Computed values

| formula | symmetry | functional | remark | result |
|---|---|---|---|---|
| Pd$_{4}$Au$_{4}$Ge | No. 139 | GAM | - | formation energy -0.16 eV per atom |
| Pt$_{3}$Ni$_{2}$Ag | No. 123 | MS0 | doubtful | atomic volume 13.8 A^3/atom |
| W$_{2}$Mo$_{2}$GeSi$_{7}$ | No. 99 | BEEF-vdW | - | calculated E$_{g}$ 0.00 eV |
| Tc$_{2}$As$_{3}$P$_{5}$ | No. 1 | vdW-DF-cx | doubtful: it includes the strain energy of another functional's geometry | formation energy -0.23 eV per atom |